Calculated properties

Os on the Ru site in La3Ru in Pnma (1 in every 8 substituted) was studied in r2SCAN, where its energy of substitution equals 0.3 eV.
Si on the As site in Ga4NPAs2 in Amm2 (1 in every 8 substituted) was studied in PET-MAD-S 1.6 (machine-learned potential), where its energy of substitution equals 1.3 eV.
Within HSE06, Ge on the Cu site in chalcopyrite CuGaTe2 (1 in every 16 substituted) (remark: doubtful: it includes the strain energy of another functional's geometry) is found to have an energy of substitution of 2.8 eV.
Sc on the Y site in Y2Pd9Te in P4/mmm (1 in every 4 substituted) was studied in PBEsol, where its energy of substitution equals 0.0 eV.
Within HSE06, As on the Nb site in Cr3Si-type Nb3Al (1 in every 24 substituted) is found to have an energy of substitution of -1.1 eV.
Ge on the Ga site in Sr3Ir4Ga4 in I-42m (1 in every 12 substituted) was studied in r2SCAN, where its energy of substitution equals -0.2 eV.
Within MACE-MPA-0 (machine-learned potential), Ti on the Ca site (11-fold site) in Ca2AuGe2 in C2/m (1 in every 12 substituted) is found to have an energy of substitution of 1.5 eV.
Within BEEF-vdW, Cu on the Pt site (4-fold site) in Ca2TiPt3Si4 in C222 (1 in every 9 substituted) (remark: doubtful: it includes the strain energy of another functional's geometry) is found to have an energy of substitution of 1.5 eV.